Computed values

Within DFT-r2SCAN, interstitial oxygen in amorphous indium gallium zinc oxide (In:Ga:Zn = 2:3:1) (at a site where it rests at charge 0 as a peroxide ion, with O bonded to Ga at 1.91 Å, In at 2.13 Å, and O bonded to Zn at 2.05 Å, In at 2.25 Å, In at 2.62 Å, Fermi level at the conduction band minimum, against ½O2) (remark: a learned potential made the glass; not checked against measurements, and a related check on crystals missed; a single hole may be bound too weakly; one site in one model) is found to have a formation energy in charge state -1 of 0.07 eV. the gas-phase dissociative ionization e⁻ + GaMe(OEt) → Ga(OEt)⁺ + CH3 + 2 e⁻ was studied in B2GP-PLYP-D3(BJ)//ωB97X-D3(BJ) (remark: not checked against measurements), where its reaction threshold energy from thermochemistry at 0 K equals 9.83 eV. Within r2SCAN+rVV10, Pt(MeCp)Me3 adsorbed on fluorinated monoclinic HfO2(001), with 7.6 bridging F per nm² (coverage 0.95 per nm², intact) (remark: one of several forms of this termination; the surface is metastable, as it has a lower form) is found to have a net atoms-in-molecules (Bader) charge on the adsorbate of 0.11 e and a change in vacuum level on adsorption of -0.63 eV. gaseous SnF2(OH) (name: difluoro(hydroxo)tin) was studied in ωB97M-V//ωB97X-D3(BJ), where its contribution of tin 5s atomic orbitals to the molecular orbital holding the excess electron in the relaxed anion equals 39 %, its contribution of tin 5p atomic orbitals to the molecular orbital holding the excess electron in the relaxed anion equals 25 %, its contribution of fluorine 2p atomic orbitals to the molecular orbital holding the excess electron in the relaxed anion equals 17 %, its contribution of oxygen 2p atomic orbitals to the molecular orbital holding the excess electron in the relaxed anion equals 13 % and its rms radius of the added electron's orbital at the anion equilibrium geometry equals 1.8 angstrom. Within HSE06 ΔSCF on r2SCAN+rVV10 geometries, a surface O atom (bonded to H and 2 Ti; donating an H bond to Br; level with the adsorbate-free surface's top heavy atom) beside reacted HBr (split into Br (on Ti) and H (on O)) on bare, unpassivated (101) surface of the anatase polymorph of TiO2 (θ = 0.86 nm⁻²) (remark: its lab check passed, but had no case like this; other products may be lower) is found to have a binding energy E_b of the oxygen 1s level with respect to the vacuum level of the surface without adsorbates (calibrated to one measured line) of 537.24 eV and an O 1s BE shift from the substrate signal of 1.59 eV. the gas-phase reaction ScCp2(SiMe3) → ScCp2 + SiMe3 was studied in PBE0-D3(BJ), where its r(Sc-Si), leaving ligand, reactant geometry equals 2.746 angstrom, its cumulative Wiberg-Mayer bond order of the leaving ligand to the remaining fragment equals 0.72, its relaxed bond force constant k_relaxed for the bond that dissociates equals 92 N/m, its net charge on the dissociating ligand in the undissociated reactant from Bader analysis equals -0.54 e and its electronic dissociation energy to unrelaxed fragments equals 245 kJ mol⁻¹. Within rev-vdW-DF2, AlHCl₂* → AlCl₂* + H* on the Al-terminated RuAl(100) surface is found to have an Al-H separation at the saddle point for the dissociating bond of 3.63 angstrom, an imaginary frequency of the transition state (magnitude, rigid slab) of 293 cm⁻¹, a q_Bader(ads) at the TS of -0.54 e and a zero-point energy correction to the forward activation energy of -0.09 eV. breakdown of CNC(CH3)NC already adsorbed on rhodium (111) into CH3CNC* and CN* was studied in rev-vdW-DF2 (remark: not checked against measurements), where its energy of reaction with all species adsorbed separately equals 1.34 eV. Within PBE0-D3(BJ)/SMD//B3LYP-D4 with no outer waters, the aqueous conversion of [NiCl3(H2O)3] (octahedral, doublet) to [NiCl3(H2O)2] (square pyramidal, doublet) (balanced by liquid water) (remark: not checked against measurements; spin-contaminated) is found to have a standard-state Gibbs free energy change (25 °C) of 13.1 kJ mol⁻¹. Within DD-PBE0 on HSE06 geometries, gallium on the nitrogen site (GaN) in GaN (charge +1, spin 3/2, about C3v symmetry, nucleus: Ga with 4 N at 1.92 to 1.95 Å, 4.99 Å from the atom with the most spin, mean of 6 alike) is found to have a C_Q(⁶⁹Ga) of -7.77 MHz and an integrated spin magnetization in the atom's Voronoi volume of 0.008 electrons. Within HSE06 on r2SCAN geometries, an O atom (neighbours Ga at 1.85 Å (which has 4 O), Ga at 1.87 Å (4 O), Zn at 1.94 Å (4 O); 5.59 Å from the defect) at an O vacancy holding one H (charge 0; as H on metal; the missing O was bonded to 2 Ga and 2 Zn; nearest metals Zn at 1.7 Å, Ga at 2.1 Å, Zn at 2.4 Å, Ga at 2.5 Å and Ga at 3.5 Å) in non-crystalline Ga-Zn oxide of metal composition Ga:Zn = 2:1 (remark: a learned potential made the glass; this form is never the stable one in HSE06) is found to have a spin-up minus spin-down s-electron count in the atomic PAW sphere of 0.012 electrons and a p component of the local spin magnetization in the PAW sphere of 0.051 electrons. the gas-phase reaction GaH3(PH3) → GaH3 + PH3 was studied in PBE0-D3(BJ) (remark: this method missed its lab check), where its bond-breaking enthalpy at 298 K equals 55.6 kJ mol⁻¹ and its ΔrS(298 K, 1 bar) equals 122 J/(mol K). dissociative electron attachment to gas-phase HOCH2CH2OH yielding H⁻ and HOCHCH2OH (parent molecule: ethylene glycol) was studied in ωB97M-V//ωB97X-D3(BJ) (remark: not checked against measurements), where its reaction threshold energy from thermochemistry at 0 K equals 3.20 eV. the surface step CH2CH* + O* → C2H2* + OH* on the (321) face of molybdenum was studied in harmonic transition-state theory on rev-vdW-DF2 (remark: this method missed its lab check on barriers), where its log10 of the site-normalized forward rate constant in s⁻¹ at unit coverages, 200 °C equals 1.1, its log10 of the site-normalized forward rate constant in s⁻¹ at unit coverages, 300 °C equals 3.2, its log10 of the site-normalized forward rate constant in s⁻¹ at unit coverages, 400 °C equals 4.8 and its log10 of the reverse rate constant in s⁻¹ at 300 °C, per site at unit coverages equals 1.8. Within HSE06 on r2SCAN geometries, an O atom (neighbours Ga at 1.85 Å (which has 4 O), Ga at 1.89 Å (4 O), Zn at 2.03 Å (4 O); 2.53 Å from the defect) at an O vacancy (charge +2; the missing O was bonded to 1 In, 1 Ga and 1 Zn; nearest metals Zn at 2.4 Å, In at 2.5 Å, Ga at 2.7 Å, Zn at 3.0 Å and In at 3.2 Å) in low-density a-InGaZnO4 (ρ = 5.53 g/cm³) (remark: such values missed their lab check; a learned potential made the glass) is found to have a C_Q (e²qQ/h) of ¹⁷O of 4.94 MHz and a η_Q of 0.18. Within DFT-r2SCAN, a Ga atom (bonded to 4 O at 1.79 to 1.89 Å) (the lower in coupling of 2 such) in non-crystalline Ga-Zn oxide of metal composition Ga:Zn = 5:1 (pristine structure from quench run 2) (remark: such values missed their lab check; a learned potential made the glass) is found to have a ⁷¹Ga quadrupolar coupling constant C_Q of 10.8 MHz and a η_Q of 0.78. an MFM capacitor at 0 V (ferroelectric: Pca21 Hf0.5Zr0.5O2 (111), both electrodes: Al (111)) (6-cation-layer film, cation-ordered, fcc Al electrodes strained to the film's lattice, monodomain, sharp interfaces, polarization referenced to the cubic fluorite phase) was studied in LDA on r2SCAN+rVV10 geometries (remark: the same calculation in r2SCAN+rVV10 missed its lab check; includes any change in the interface's bonding), where its ΔΦ_B for electrons (P away from electrode − P toward electrode) equals -0.10 eV. the fourth transition state in the aqueous cleavage of the Si-Si bond of Si(OSiH3)3-SiH3 (a cluster model of silicon under its native oxide) by water (3 further explicit waters, in pure water, associative path; at this point: 2 H transfers) was studied in B3LYP-D4/C-PCM, where its Si–Si(leaving group) distance equals 3.927 angstrom and its abs(ν_imag) equals 516 cm⁻¹. An O atom (bonded to 2 In and 1 Zn; to 3 In without the defect; 3.88 Å from the defect) at an O vacancy holding two H (charge +2; as one H on metal and a hydroxyl; the missing O was bonded to 1 In, 1 Ga and 2 Zn; nearest metals Zn at 1.7 Å, Ga at 2.0 Å, Zn at 2.1 Å, In at 3.0 Å and Ga at 3.4 Å) in amorphous In-Ga-Zn oxide (In:Ga:Zn = 3:1:2) was studied in DFT-r2SCAN (remark: such values missed their lab check; a learned potential made the glass; includes a lasting rearrangement of the glass), where its C_Q (e²qQ/h) of ¹⁷O equals 4.44 MHz and its η_Q equals 0.82. An O atom (in F4HOW; bonded to H and W; donating an H bond to O) of the adsorbed product of the step O-WF5* + H2O → O-WF4(OH)* + HF (earlier: WF6 binds at O-H and loses F as HF) on hydroxylated α-cristobalite SiO2(101) (single silanols, 4.9 OH/nm²) (θ = 0.61 nm⁻²) was studied in PBEsol ΔSCF on r2SCAN+rVV10 geometries (remark: not checked against measurements; the product may have lower forms), where its O 1s XPS peak shift in binding energy, referenced to O with 2 bonded H neighbours in H2O vapour equals -1.60 eV. Within DFT-HSE06, Ti in place of Hf in the a-HfO2 stack between TiN(001) electrodes, with an added 5.2 O/nm² (site coordinated to 1 N and 7 O, 2.6 Å from the electrode's surface plane at interface 1, 8.6×10¹³ cm⁻²) (remark: one site in one model) is found to have an electrons donated by the defect to the electrode (Bader) of -0.02 and a Q_Bader(Ti) of 2.40 e. monoclinic (P21/c) Hf0.5Zr0.5O2 with Ge on 6.25% of the cation sites (clamped to the polar phase's (111) plane at 0% biaxial strain, in its own lowest orientation, one quasi-random Hf15Zr15Ge2O64 cell) was studied in DFT (LDA) (remark: not checked against measurements; the monoclinic phase is strongly distorted), where its shortest pseudocubic lattice parameter equals 5.013 angstrom, its second-longest pseudocubic lattice parameter equals 5.117 angstrom and its longest pseudocubic axis equals 5.327 angstrom. O3 on the bare tantalum (110) surface (coverage 0.81 per nm², reacted: split into 3 × O (on Ta), 2 O-O bonds opened) was studied in r2SCAN+rVV10, where its q_Bader(adsorbate), summed over its original atoms equals -3.77 e and its Δφ upon adsorption equals -0.18 eV. Within r2SCAN+rVV10//rev-vdW-DF2, the reaction MoOBr4* → MoBr4* + O* on Si-terminated tetragonal MoSi2(112) (remark: this method puts whole depositions too far uphill; the surface itself rearranges) is found to have an energy of reaction with all species adsorbed separately of -0.18 eV. the gas-phase reaction Ni(CH2CHCH2)Cp → NiCp + CH2CHCH2 was studied in a collision-limit estimate on ωB97M(2)//PBE0-D3(BJ) with Lindemann falloff (remark: not checked against measurements; far from the other functionals), where its log k upper limit (base 10, k in s⁻¹) at 300 °C and 100 Pa N2 equals -17.4. Within DFT-r2SCAN, an Al atom (bonded to 4 O at 1.80 to 1.96 Å and 2 Mo at 2.70 to 2.78 Å; 1.6 Å from the defect's centre; 2.4 Å into the amorphous Al2O3 from the electrode's outer plane) at an O vacancy (1.2 Å outside the electrode's outer plane) in a stack of amorphous Al2O3 capacitor with Mo(110) electrodes and 6.2 excess O atoms per nm² (remark: one small model of the interface; the stack has a lower, rebuilt form) is found to have a Bader charge on Al in the ground state of 2.10 e and an increase in electron population on the core-hole atom from states within about 1 eV of the Fermi energy of 0.03. Within CCSD(T)//ωB97X-D3(BJ), the process IrOF(g) + e⁻ → IrF(g) + O⁺(g) + 2e⁻ (remark: not checked against measurements; some of this molecule's thresholds have a large triples correction; includes a large, rough spin-orbit shift) is found to have a reaction threshold energy from thermochemistry at 0 K of 19.63 eV. Al migration by the vacancy mechanism in TiN (Fm-3m) (on Ti's site, paired with a vacancy of Ti) was studied in optB86b-vdW on r2SCAN geometries (remark: not checked against measurements), where its solute–vacancy binding energy (positive = attractive) equals 0.11 eV. the gas-phase dissociation Ni(MeCp)H⁻ → NiH + MeCp⁻ was studied in ωB97M-V//ωB97X-D3(BJ) (remark: not checked against measurements; the double hybrid and the other functionals disagree), where its ΔE of dissociation at 0 K equals 2.26 eV. Within RPBE//rev-vdW-DF2, the reaction 1/2 [Ta(CH3O)5]2(g) + 8 AlH3(N(CH3)3)(g) → Al3Ta(s) + 5 AlH2(CH3O)(g) + 8 N(CH3)3(g) + 7 H2(g) (remark: this method missed its lab check, putting depositions too far uphill) is found to have a reaction energy (electronic) of 1.15 eV, a thermodynamic driving force as ΔG of reaction at 200 °C, each gas at 1 bar of -7.17 eV, a thermodynamic driving force as ΔG of reaction at 300 °C, each gas at 1 bar of -8.75 eV and a thermodynamic driving force as ΔG of reaction at 400 °C, each gas at 1 bar of -10.32 eV. the aqueous cleavage of the Si-N bond of SiF3-NHSiH3 (a cluster model of silicon nitride) by water (helped by H3PO4) (3 further explicit waters, etchant at 1 mol/L, associative path) was studied in ωB97M-V/SMD//B3LYP-D4 (remark: this method missed its lab check; no saddle was found, so a constrained structure stands in for it), where its ΔE_elec of TS1 (Si-O formation) vs. separated reactants equals -27.1 kJ mol⁻¹ and its electronic energy of the sixth transition state relative to the separated reactants (Si-N breaks) equals -51.0 kJ/mol. Within a mean-field microkinetic model on optB88-vdW//rev-vdW-DF2 (worse than guessing on published processes), AB-type thermal ALD of Ru on Ru(10-15) (A = Ru(EtCp)2, B = H2) (doses: 10 Pa for 2 s then 100 Pa for 10 s, with 5 s purges) (remark: this model missed its lab check; every site acts as a step edge in the model; the precursor already loosens a ligand as it lands; the model has no sink for the precursor's carbon, so any that stays limits growth; no growth of Ru, with solid C favoured; that may be false, as this functional puts deposition too far uphill) is found to have a net Ru atom uptake per ALD cycle at 200 °C of 0.00 atoms/nm² and a net Ru atom uptake per ALD cycle at 300 °C of 0.042 atoms/nm².